We ran r²SCAN on Zr$_{2}$Mn$_{3}$P [#194] and found that its ρ$_{calc}$ is 6.81 g cm⁻³, its ΔE vs. competing phases is 133 meV atom⁻¹, its atomisation energy per atom is 4.58 eV atom⁻¹ and its density of states at the Fermi level is 0.49 per eV per atom.
We ran r²SCAN on Cu$_{2}$WO$_{5}$ [#2] and found that its ρ$_{calc}$ is 7.11 g cm⁻³, its ΔE vs. competing phases is 60 meV atom⁻¹ and its atomisation energy per atom is 5.22 eV atom⁻¹.
We ran r²SCAN on LiCuHgBr$_{4}$ [#82] and found that its ρ$_{calc}$ is 4.91 g cm⁻³, its ΔE vs. competing phases is 15 meV atom⁻¹ and its atomisation energy per atom is 2.43 eV atom⁻¹.
When KAlF4 [P4/mbm] is calculated with r2SCAN+rVV10, the ρ$_{calc}$ is 3.09 g cm⁻³, the ΔE vs. competing phases is -2 meV atom⁻¹ and the atomisation energy per atom is 5.06 eV atom⁻¹.
We ran r²SCAN on Cs$_{3}$BiF$_{6}$ [#223] and found that its ρ$_{calc}$ is 4.00 g cm⁻³ and its atomisation energy per atom is 3.73 eV atom⁻¹.
We ran r2SCAN+rVV10 on U2PS [R-3m] and found that its ρ$_{calc}$ is 10.12 g cm⁻³, its ΔE vs. competing phases is -5 meV atom⁻¹, its atomisation energy per atom is 6.19 eV atom⁻¹ and its density of states at the Fermi level is 0.68 per eV per atom.
We ran r²SCAN on CoRhGe$_{2}$ [#11] (non-spin-polarized) and found that its ρ$_{calc}$ is 9.08 g cm⁻³, its atomisation energy per atom is 4.77 eV atom⁻¹ and its density of states at the Fermi level is 0.512 per eV per atom.
When Cs$_{7}$Th$_{6}$Cl$_{31}$ [#148] is calculated with r2SCAN+rVV10, the ρ$_{calc}$ is 4.37 g cm⁻³, the ΔE vs. competing phases is 24 meV atom⁻¹ and the atomisation energy per atom is 4.46 eV atom⁻¹.